HSE06 gives MoGeSi (P4/mmm) a calculated band gap of 0.0 eV.